Q: What does r²SCAN+U+rVV10 give for K$_{3}$Mo$_{2}$Cl$_{9}$ (space group P6$_{3}$/m) (remark: elastically unstable)?
A: The elastic constant C$_{11}$ is 29.5 GPa, the elastic constant C$_{12}$ is 15.0 GPa, the elastic constant C$_{13}$ is 8.3 GPa, the elastic constant C$_{33}$ is 26.9 GPa and the elastic constant C$_{44}$ is -3.8 GPa.

Q: What does r2SCAN meta-GGA give for Y4GeAs2Se (space group P2/m)?
A: The elastic constant C$_{44}$ is 65.3 GPa, the elastic constant C$_{55}$ is 64.8 GPa, the elastic constant C$_{66}$ is 52.4 GPa, the elastic constant C$_{15}$ is -18.6 GPa, the elastic constant C$_{25}$ is 18.8 GPa and the elastic constant C$_{35}$ is -2.5 GPa.

Q: What does r2SCAN meta-GGA give for Ba$_{2}$ZnAl$_{7}$ (space group P$\bar{4}$m2)?
A: The elastic constant C$_{11}$ is 94.4 GPa, the elastic constant C$_{12}$ is 22.9 GPa, the elastic constant C$_{13}$ is 38.7 GPa, the elastic constant C$_{33}$ is 98.7 GPa, the elastic constant C$_{44}$ is 39.6 GPa and the elastic constant C$_{66}$ is 36.7 GPa.

Task: estimate the r²SCAN+rVV10 result for C$_{19}$H$_{24}$Cl$_{2}$N$_{2}$O$_{9}$ (space group P1).
Answer: elastic constant C$_{24}$ -3.2 GPa, elastic constant C$_{25}$ -1.4 GPa, elastic constant C$_{26}$ 1.0 GPa, elastic constant C$_{34}$ -3.3 GPa, elastic constant C$_{35}$ -2.9 GPa and elastic constant C$_{36}$ 0.2 GPa

Q: What does r2SCAN meta-GGA give for EuCu$_{2}$Sn$_{2}$ (space group C2/m)?
A: The elastic constant C$_{11}$ is 118 GPa, the elastic constant C$_{12}$ is 33.2 GPa, the elastic constant C$_{13}$ is 48.3 GPa, the elastic constant C$_{22}$ is 123 GPa, the elastic constant C$_{23}$ is 54.2 GPa and the elastic constant C$_{33}$ is 117 GPa.

Task: estimate the r2SCAN meta-GGA result for BaYZn$_{4}$ (space group P6/mmm).
Answer: elastic constant C$_{11}$ 98.3 GPa, elastic constant C$_{12}$ 41.3 GPa, elastic constant C$_{13}$ 19.0 GPa, elastic constant C$_{33}$ 81.0 GPa and elastic constant C$_{44}$ 0.2 GPa

Task: estimate the r²SCAN+rVV10 result for SnGe$_{2}$F$_{8}$ (space group C2/m) (remark: elastically unstable).
Answer: elastic constant C$_{11}$ 48.7 GPa, elastic constant C$_{12}$ 2.6 GPa, elastic constant C$_{13}$ 15.2 GPa, elastic constant C$_{22}$ 121 GPa, elastic constant C$_{23}$ 14.3 GPa and elastic constant C$_{33}$ 32.3 GPa

Q: What does r²SCAN+U give for MnCrV$_{4}$O$_{12}$ (space group P1)?
A: The elastic constant C$_{24}$ is 2.8 GPa, the elastic constant C$_{25}$ is -5.0 GPa, the elastic constant C$_{26}$ is 16.2 GPa, the elastic constant C$_{34}$ is 2.1 GPa, the elastic constant C$_{35}$ is 13.1 GPa and the elastic constant C$_{36}$ is -5.1 GPa.

Q: What does r2SCAN meta-GGA give for CaYAg$_{2}$Ga$_{4}$ (space group Amm2)?
A: The elastic constant C$_{11}$ is 131 GPa, the elastic constant C$_{12}$ is 52.8 GPa, the elastic constant C$_{13}$ is 36.4 GPa, the elastic constant C$_{22}$ is 145 GPa, the elastic constant C$_{23}$ is 38.3 GPa and the elastic constant C$_{33}$ is 146 GPa.

Q: What does r2SCAN meta-GGA give for CaPdZn (space group Pnma)?
A: The elastic constant C$_{44}$ is 38.6 GPa, the elastic constant C$_{55}$ is 24.6 GPa and the elastic constant C$_{66}$ is 21.9 GPa.

Q: What does r2SCAN meta-GGA give for Sr$_{3}$Al$_{4}$O$_{9}$ (space group P$\bar{1}$)?
A: The elastic constant C$_{11}$ is 145 GPa, the elastic constant C$_{12}$ is 54.2 GPa, the elastic constant C$_{13}$ is 78.2 GPa, the elastic constant C$_{22}$ is 155 GPa, the elastic constant C$_{23}$ is 50.7 GPa and the elastic constant C$_{33}$ is 163 GPa.

Task: estimate the r2SCAN meta-GGA result for ZrCo2P2 (space group I4/mmm).
Answer: elastic constant C$_{11}$ 366 GPa, elastic constant C$_{12}$ 96.3 GPa, elastic constant C$_{13}$ 143 GPa, elastic constant C$_{33}$ 354 GPa, elastic constant C$_{44}$ 115 GPa and elastic constant C$_{66}$ 123 GPa